Simulation summary

Formula; Space group; Case; Method; Remark; Surface energy [J/m2]
ThMg2TlP2N; P4/nmm; (001) facet; r2SCAN+rVV10; -; 0.22
MnCu3; Pm-3m; (111) surface; r²SCAN; -; 1.45
AgNi4O8; I4/m; (321) facet; r²SCAN; -; 1.40
WSi; P4/mmm; (110) facet; r²SCAN; -; 2.54
Sc15VFeRu8Pt7; R3m; (10-14) facet; r²SCAN; -; 1.85
SiTeS; Cc; (22-1) facet; r2SCAN+rVV10; may be polar; 0.62
brucite (Mg(OH)2); -; (0001) facet; r²SCAN; -; 0.17
Hf3Co2CuInSb2; Imm2; (031) surface, no spin; r²SCAN; may be polar; 1.81
chalcopyrite AgAlS2; I-42d; (211) surface; r2SCAN+rVV10; -; 0.81
MgUHf22O24N16; P1; (02-1) facet; r²SCAN; -; 1.21
ZnBe8(SeO5)(SeO4)8; P1; (100) facet; r²SCAN; may be polar; 0.74
Na5Mg10In4GaTe20; I-4; (310) facet; r2SCAN+rVV10; -; 0.42